DFT results

Crystal, Symmetry, Functional, Result
Na2TlPmI6, R3, r²SCAN+rVV10, average net Bader charge per Na atom 0.87 e; average net Bader charge per Tl atom 0.61 e; average net Bader charge per Pm atom 1.91 e; average net Bader charge per I atom -0.71 e
Nb2 O12 P3, Pbcn, DFT-r2SCAN, average net Bader charge per Nb atom 2.87 e; average net Bader charge per P atom 3.92 e; average net Bader charge per O atom -1.46 e
CaPu2Br6, C2/m, r²SCAN+rVV10, average net Bader charge per Ca atom 1.56 e; average net Bader charge per Pu atom 1.50 e; average net Bader charge per Br atom -0.76 e
Ag1 Al2 Zn1, R3m, DFT-r2SCAN, average net Bader charge per Ag atom -0.47 e; average net Bader charge per Zn atom -0.22 e; average net Bader charge per Al atom 0.35 e
Ag1 F8 K1 Y2, Pmmm, DFT-r2SCAN, average net Bader charge per K atom 0.89 e; average net Bader charge per Ag atom 0.81 e; average net Bader charge per Y atom 2.42 e; average net Bader charge per F atom -0.82 e
Bi1 Cs1 I6 V1, P312, r²SCAN+U+rVV10, average net Bader charge per Cs atom 0.84 e; average net Bader charge per Bi atom 1.21 e; average net Bader charge per V atom 1.24 e; average net Bader charge per I atom -0.55 e
Ba2 Pd4 Si3, Cmce, DFT-r2SCAN, average net Bader charge per Ba atom 1.19 e; average net Bader charge per Pd atom -0.64 e; average net Bader charge per Si atom 0.07 e
meisserite (Na5UO2(HSO4)(SO4)3·H2O), -, DFT-r2SCAN, average net Bader charge per Na atom 0.91 e; average net Bader charge per U atom 3.14 e; average net Bader charge per H atom 0.65 e; average net Bader charge per S atom 4.08 e; average net Bader charge per O atom -1.36 e